When hexagonal HfFe6Ge6 [No. 191] is calculated with r2SCAN, the interband contribution to ε2 at 0.5 eV is 71, the interband contribution to ε2 at 0.75 eV is 51, the interband contribution to ε2 at 1 eV is 44, the interband contribution to ε2 at 1.25 eV is 32, the interband contribution to ε2 at 1.5 eV is 25 and the interband contribution to ε2 at 2 eV is 25.
When cubic Al6Am4O12Se [No. 217] is calculated with r2SCAN, the theoretical lowest direct bandgap is 0.53 eV and the theoretical electronic band gap Eg with SOC included is 0.25 eV.
When monoclinic CaAgCoF6 [No. 9] is calculated with HSE06, the theoretical Eg is 2.17 eV.
We ran r2SCAN on tetragonal Ta2Fe6B [No. 139] and found that its shortest Fe–B bond length is 1.95 Å and its shortest Ta–Fe bond length is 2.60 Å.
We ran r2SCAN on orthorhombic Hf3RhCu2 [No. 65] and found that its C11 is 213 GPa, its C12 is 107 GPa, its C13 is 137 GPa, its C22 is 224 GPa, its C23 is 131 GPa and its C33 is 207 GPa.
When monoclinic Mn2TiSe4 [No. 8] is calculated with r2SCAN, the mean atoms-in-molecules (AIM) basin volume for Mn is 11.9 Å³, the mean atoms-in-molecules (AIM) basin volume for Ti is 10.0 Å³ and the mean atoms-in-molecules (AIM) basin volume for Se is 28.5 Å³.
When rhombohedral FrAmS2 [No. 166] is calculated with r2SCAN+rVV10, the magnetic moment is 1.50 μB/atom.
We ran r2SCAN+rVV10 shifted to the HSE06 gap on C10H18N2NiO8 [P21/c] and found that its 589 nm refractive index along an indicatrix axis inclined at 43° to a is 1.56, its n (λ = 589 nm, E at 18° to c) is 1.75 and its index of refraction along b at a wavelength of 589 nm is 1.76.